First-principles data

With a learned potential, on slabs that it relaxed and DFT didn't, we obtain for BiTe (space group P-3m1) a mean surface energy of the equilibrium shape, from slabs that a learned potential relaxed and DFT didn't of 0.34 J/m², a share of the equilibrium shape on its main form of face, from slabs that a learned potential relaxed and DFT didn't of 46 %, a flatness of the equilibrium shape, from slabs that a learned potential relaxed and DFT didn't of 1.99, an elongation of the equilibrium shape, from slabs that a learned potential relaxed and DFT didn't of 1 and a sphericity of the equilibrium shape, from slabs that a learned potential relaxed and DFT didn't of 0.83.
Calculations on Pd2Ca7Sr (space group Fm-3m) with a learned potential, on slabs that it relaxed and DFT didn't yield a mean surface energy of the equilibrium shape, from slabs that a learned potential relaxed and DFT didn't of 0.59 J/m², a share of the equilibrium shape on its main form of face, from slabs that a learned potential relaxed and DFT didn't of 50 %, a flatness of the equilibrium shape, from slabs that a learned potential relaxed and DFT didn't of 1, an elongation of the equilibrium shape, from slabs that a learned potential relaxed and DFT didn't of 1 and a sphericity of the equilibrium shape, from slabs that a learned potential relaxed and DFT didn't of 0.95.
With a learned potential, on slabs that it relaxed and DFT didn't, we obtain for ZnSrSb2 (space group I4/mmm) a mean surface energy of the equilibrium shape, from slabs that a learned potential relaxed and DFT didn't of 0.63 J/m², a share of the equilibrium shape on its main form of face, from slabs that a learned potential relaxed and DFT didn't of 45 %, a flatness of the equilibrium shape, from slabs that a learned potential relaxed and DFT didn't of 1.06, an elongation of the equilibrium shape, from slabs that a learned potential relaxed and DFT didn't of 1 and a sphericity of the equilibrium shape, from slabs that a learned potential relaxed and DFT didn't of 0.93.
With a learned potential, on slabs that it relaxed and DFT didn't, we obtain for AlSrSi (space group P6_3/mmc) a mean surface energy of the equilibrium shape, from slabs that a learned potential relaxed and DFT didn't of 0.81 J/m², a share of the equilibrium shape on its main form of face, from slabs that a learned potential relaxed and DFT didn't of 91 %, a flatness of the equilibrium shape, from slabs that a learned potential relaxed and DFT didn't of 1.09, an elongation of the equilibrium shape, from slabs that a learned potential relaxed and DFT didn't of 1 and a sphericity of the equilibrium shape, from slabs that a learned potential relaxed and DFT didn't of 0.91.